Simulation summary

Si at the Σ11 (332)[1-10] symmetric tilt grain boundary in bcc Mo, 1.07 solute atoms per nm² by GGA-PBEsol (remark: the same calculation in r2SCAN missed its lab check) → segregation energy at the most favorable segregation site, referenced to the lowest-energy bulk Mo site (negative means segregation is favorable) -0.51 eV